compound	space group	functional	result
Ag5In4Sn	Cm	GGA-PBEsol	energy of formation 0.00 eV/atom
ScAl$_{3}$O$_{6}$	R3, No. 146	GGA-PBEsol	mean electron mass 2.47 m_e